Simulation summary

V_O+NH near the interface of amorphous HfO2 on amorphous In2O3, 1.3 Å into the amorphous In2O3 from interface 1 by HISS (remark: one site in one model; the glass itself may hold the carrier; the passivant doesn't stay bonded at the defect; the defect moves or rebonds away from this site; includes a wider rearrangement of the stack; an unsure charge correction; its depth differs with its charge; the same calculation in HSE06 missed its lab check) → (+6/+5) charge transition level above the VBM of amorphous In2O3 2.12 eV